Compound	Symmetry	Method	E_f [eV/atom]
monoclinic HfTa3C4	C2/m, no. 12	MACE-MPA-0 (machine-learned potential)	-0.78
orthorhombic Cs3SbO4	Imm2, no. 44	DFT (r2SCAN)	-1.72